Calculated properties

uncovered (111) face of In2O3 in its bixbyite form, C atom (bonded to 3 F and C; one of 2 alike) of intact adsorbed hexafluoroacetylacetone (enol), coverage 0.56 per nm² / r²SCAN+rVV10 / r(C-F) 1.34 Å / bond distance R(C–C) 1.54 Å / height above the topmost non-hydrogen atom of the adsorbate-free surface 2.4 Å
bare Al(111) surface, C atom (bonded to F and 2 C; one of 2 alike) of intact adsorbed hexafluorobutadiene, coverage 0.91 per nm² / r²SCAN+rVV10 (remark: at best metastable, as a reacted form is lower) / r(C-F) 1.34 Å / smallest bond length d(C–C) 1.34 Å / max. C-C bond distance 1.50 Å / height above the topmost non-hydrogen atom of the adsorbate-free surface 3.0 Å
Si(100)-(2×1), with one NH2 and one H on each dimer, and every NH2 on the same side of the row, C atom (in C4F6; bonded to F and 2 C, and to Si of the surface; one of 2 alike) of reacted hexafluorobutadiene (turned into C4H4F6N2 (with H4N2 from the slab, on Si)), coverage 0.85 per nm² / r²SCAN+rVV10 (remark: other products may be lower) / r(C-F) 1.40 Å / smallest bond length d(C–C) 1.54 Å / max. C-C bond distance 1.56 Å / C(adsorbate)-Si(surface) bond distance 2.03 Å / height above the topmost non-hydrogen atom of the adsorbate-free surface 0.0 Å
monoclinic ZrO2(-111) hydroxylated to 4.5 bridged OH groups/nm², C atom (bonded to 2 F and C) of intact adsorbed hexafluorobutadiene, coverage 0.75 per nm² / r²SCAN+rVV10 / r(C-F) 1.31 Å / bond distance R(C–C) 1.33 Å / height above the topmost non-hydrogen atom of the adsorbate-free surface 2.8 Å